{"formula": "interstitial B at the coincidence interface of RuAl(110) with Ta-terminated WC-type TaN(0001)", "case": "Γ = 1/1.51 atoms/nm², 6:10 interface supercell, twisted by 24.7°, TaN lattice strained 1.6% and -0.5%", "xc": "PBEsol", "remark": "not checked against measurements; an idealized interface, with no sites tried inside the TaN", "E_seg at the most stable site, relative to a bulk RuAl interstitial site (negative = bound) [eV]": -0.84}